Simulation summary

Q: What does r²SCAN give for Ti2ZnAl2Ga (P2/m)?
A: The a is 3.833 Å, the b is 4.012 Å, the c-axis lattice parameter is 6.304 Å, the ρ_calc is 5.120 g/cm3, the mean distance to the closest neighbouring atom is 2.706 Å and the average distance d_avg from Al to the 12 nearest atoms is 2.800 Å.